Computed values

Formula, Space group, Theory, Result
InRh4Zr3, Pmma, r2SCAN, "electrons per atom (filled shells, In 5p) 2.3; band centre from the Fermi level (filled shells, In 5p) -3.48 eV"
La3RuCu, C2/m, r2SCAN, "electrons per atom (filled shells, Cu 3d) 9.7; band centre from the Fermi level (filled shells, Cu 3d) -3.07 eV"